As₄OSe₄Te (Cm, #8) by MACE-MPA-0+D3(BJ) (machine-learned potential) (remark: without LO-TO splitting) → highest zone-center phonon 561 cm-1
ordered WS₁.₇₅Se₀.₂₅ (P3m1, #156), +2.4% biaxial strain in the (0001) plane, other dimensions held by PBE+D3(BJ) (remark: without LO-TO splitting) → highest zone-center phonon 422 cm-1
AsBiGaIn (R3m, #160) by PBE (remark: without LO-TO splitting) → highest zone-center phonon 218 cm-1
BaSrO2 (P4/mmm) by MACE-MPA-0 (machine-learned potential) (remark: without LO-TO splitting) → highest zone-center phonon 261 cm-1